Simulation summary

crystal  symmetry  system  method  remark  result
Mg<sub>3</sub>TeO<sub>6</sub>  No. 148  tellurium self-interstitial  r2SCAN with HSE06 band edges  further charges may be stable  zero-phonon transition energy for hole capture by the q = +3 defect 2.86 eV; relaxation energy E<sub>rel</sub> (hole capture, initial charge +3) 1.61 eV; mean phonon energy E<sub>ph</sub> for capture of a hole by the +3 charge state 59 meV; lower bound on the HR factor for hole capture at charge +3 27.2; classical activation barrier to radiationless hole capture at a centre of charge +3 0.24 eV; emission peak energy for radiative hole capture in charge state +3 1.25 eV
minrecordite CaZn(CO<sub>3</sub>)<sub>2</sub>  -  fluorine-on-oxygen substitution  r2SCAN with HSE06 band edges  -  zero-phonon transition energy for hole capture by the q = 0 defect 3.76 eV; relaxation energy E<sub>rel</sub> (hole capture, initial charge 0) 2.85 eV; mean phonon energy E<sub>ph</sub> for capture of a hole by the 0 charge state 67 meV; lower bound on the HR factor for hole capture at charge 0 42.7; classical activation barrier to radiationless hole capture at a centre of charge 0 0.07 eV